LDA predicts that Mg4Zn3O7 (magnesium zinc oxide) in R-3m, No. 166 (-3% (0001) biaxial strain) has a conduction-band effective mass of 0.33 m0.
r2SCAN+D3(BJ) predicts that CaVI4 in P2/m has an average distance from the Ca site to its 6 nearest neighbors of 3.094 angstrom.